Q: What does SevenNet-l3i5 (machine-learned potential) give for K substituting for Zr (K_Zr) in 1T-zirconium(IV) telluride (1/9 substitution) (remark: doubtful: it includes the strain energy of another functional's geometry)?
A: The substitution energy is 2.33 eV.

Q: What does DFT-HSE06 give for Ru substituting for Ir (Ru_Ir) in In1 Ir4 Se8 in No. 119 (1/8 substitution)?
A: The substitution energy is -0.04 eV.

Task: estimate the DFT-HSE06 result for Co substituting for Ir (Co_Ir) (site 1 of 2) in Ir3 Ni1 Sc4 in No. 139 (1/12 substitution).
Answer: substitution energy 2.27 eV

Task: estimate the DFT-HSE06 result for Hf substituting for Y (Hf_Y) in Al1 N4 Sc1 Y2 in No. 12 (1/8 substitution).
Answer: substitution energy -0.59 eV

Task: estimate the GAM result for Ca substituting for Ga (Ca_Ga) in gallium mononitride (1/18 substitution).
Answer: substitution energy 1.97 eV

Task: estimate the r2SCAN+D3(BJ)-ATM+SOC result for Mg substituting for In (Mg_In) in Au1 Ba1 Ge1 In2 in No. 107 (1/10 substitution) (remark: doubtful: it includes the strain energy of another functional's geometry).
Answer: substitution energy -0.17 eV

Q: What does MACE-MPA-0 (machine-learned potential) give for Li substituting for Au (Li_Au) in As1 Au1 C2 Ti4 in No. 187 (1/4 substitution)?
A: The substitution energy is 0.70 eV.

Task: estimate the MACE-MPA-0 (machine-learned potential) result for Cd substituting for Ni (Cd_Ni) in As1 Cu2 Ni1 S4 in No. 121 (1/4 substitution).
Answer: substitution energy -0.32 eV

Task: estimate the HSE06+D3(BJ) result for S substituting for P (S_P) in As1 P1 in No. 166 (1/26 substitution) (remark: doubtful: it includes the strain energy of another functional's geometry).
Answer: substitution energy 1.06 eV

Q: What does rVV10 give for Ag substituting for Sn (3-fold site) in Sn3O4 in P21/c (1 in 12)?
A: The substitution energy is 3.64 eV.

Task: estimate the DFT-PBEsol result for Sc substituting for Sr (13-fold site) in Ba5Sr5Mg2 in C2/m (1 in 15).
Answer: substitution energy 1.12 eV

Q: What does DFT-HSE06 give for As substituting for P (As_P) (site 1 of 2) in Ba3 In2 P4 in No. 15 (1/16 substitution)?
A: The substitution energy is -0.21 eV.